According to revTPSS, Pt₂Co₃Re₃ [P6̄m2, No. 187] has a density of states within about 0.2 eV of the Fermi level of 0.967 states/eV per atom, a spin polarisation near the Fermi level of -5.16 % and a largest spin moment on one atom of 1.095 μB.

According to PBE+D3(BJ), PtS₂ [P3̄m1, No. 164] has a lattice constant a of 3.584 Å, a lattice constant c of 4.639 Å, a density of 8.340 g/cm³ and a mean distance to the nearest neighbour of 2.396 Å. Experimentally, PtS2 (P-3m1) has a = 3.55 Å (CdI2 type) and a density of 7.66 g/cm³ (298 K).